Simulation summary

| formula | space group | system | theory | remark | result |
|---|---|---|---|---|---|
| Au2CuIn | I-4m2 | Hg substituting for In, 1 out of 9 | r2SCAN | - | unit-cell parameter a 4.016 angstrom; c-axis lattice parameter 8.406 angstrom; mean distance between the dopant and its 12 nearest neighbours 2.893 angstrom; change in cell volume per atom 0.157 % |
| TiSi2C3 | Cm | - | HSE06 | - | unit-cell parameter a 16.61 angstrom; cell parameter along the b axis 3.164 angstrom; c-axis lattice parameter 5.075 angstrom |
| TaNb2WCo8 | P3m1 | vanadium substituting for Nb (next to 12 Co, 1 Nb and 3 W), 1 out of 6 | HSE06 | doubtful: it includes the strain energy of another functional's geometry | ΔE_sub 0.38 eV |
| Zr2NiSi3 | Fmmm | - | PBEsol | - | electronic density of states near the Fermi level (within about 0.4 eV) 0.283 states/eV per atom |
| KNa2PO3S | Cm | neutral P vacancy, 32-atom cell, from the pure elements | PBEsol | doubtful: two programs disagree under PBEsol | ΔEf 6.16 eV |
| HfRu2Ge | Fm-3m | Al substituting for Ge, 1 in 8 | PBEsol | - | electronic density of states near the Fermi level (within about 0.4 eV) 0.298 states/eV per atom |
| C40 WSi2 | - | Al substituting for Si, 1 out of 18 | PBEsol | - | ΔE_sub -0.19 eV |
| damiaoite (PtIn2) | - | Si substituting for Pt, x_Si = 25% | rev-vdW-DF2 | - | electronic density of states near the Fermi level (within about 0.4 eV) 0.318 states/eV per atom |
| Zr4GaSnN2 | P-6m2 | neutral Sn vacancy, 32-atom cell, from the pure elements | r2SCAN | doubtful | ΔEf 2.03 eV |
| orthorhombic NiGe | Pnma | - | r2SCAN+rVV10 | - | electronic density of states near the Fermi level (within about 0.4 eV) 0.303 states/eV per atom |
| LaCu2InGe | P4/nmm | - | PET-OMAD-S (machine-learned potential) | - | elastic stiffness constant C44 45.12 GPa; Voigt-Reuss-Hill Poisson ratio ν_VRH 0.292; longitudinal sound speed in the polycrystalline material 4.140 km s⁻¹; polycrystalline transverse sound velocity 2.242 km s⁻¹; elastic-constant Debye temperature TD 279.2 K |
| Si5Ge4Sn | Cm | neutral native Ge interstitial, 30-atom cell, chemical potentials of the pure elements | HSE06 | doubtful: it includes the strain energy of another functional's geometry | ΔEf 4.28 eV |